DFT results

| Compound | Theory | Remark | Result |
|---|---|---|---|
| CdZnTe₂ (112) [zincblende (110)] with an AgGaTe₂ (110) overlayer, lattice match 2 | HSE | not checked against measurements | Ev(film) - Ev(substrate) 0.21 eV; Ec(film) - Ec(substrate) -0.26 eV |
| CaMg₂As₂ (101̄1) with a KNdS₂ (101̄4) overlayer | r2SCAN+rVV10 with HSE06 band edges | 4f levels left out | Ev(film) - Ev(substrate) -1.81 eV; Ec(film) - Ec(substrate) -0.58 eV |
| Pd₇Se₂ (101̄)/MoO₃ (100) stack | r2SCAN+rVV10 with HSE06 band edges | this method failed a lab check: a barrier's change between two metals on one substrate | ΦBn 0.28 eV; ΦBp 2.92 eV |
| R-3m PtCoO2(01-12) on P4mm BaTiO3(110) | r2SCAN+rVV10 | - | minimum atom–atom distance between film and substrate 1.87 Å; interface dipole barrier 1.32 eV |
| ZrS₃ (001) with a ZnPtF₆ (011̄2) overlayer | r2SCAN+rVV10 with HSE06 band edges | - | Ev(film) - Ev(substrate) -3.34 eV; Ec(film) - Ec(substrate) -1.04 eV |
| NiFe₂O₄ (100) [spinel (110)] covered by Ag₃PO₄ (110) | r2SCAN+rVV10 | - | work of separation 1.30 J/m2; minimum atom–atom distance between film and substrate 2.11 Å; interface dipole barrier -1.10 eV |
| I4/mmm ZrAl3(001) on P-4m2 AlGaAs2(001) [zincblende (100)] | r2SCAN+rVV10 with HSE06 band edges | this method failed a lab check: a barrier's change between two metals on one substrate | ΦBn 1.32 eV; ΦBp 0.43 eV |
| Pd (110) covered by trigonal Si₃N₄ (101̄0) | r2SCAN+rVV10 | an idealized interface; this method failed its lab check | inverse interface capacitance 1/Ci (ions relaxed) -2.1 m²/F; extra SiO₂-equivalent thickness with electronic and lattice screening -0.7 Å |